First-principles data

CuCl(110), ligand transfer Cl* + CH3COOH → CH3COO* + HCl, which hands CH3COO to a top Cu atom (originally bonded to 3 Cl), 1.60 nm² cell by r²SCAN+rVV10 (remark: the ligand ends on another atom; the product has a lower form; the whole slab distorted, so it may not be the real surface) => O-Cu distance in the product between the atoms that were meant to bond 2.36 Å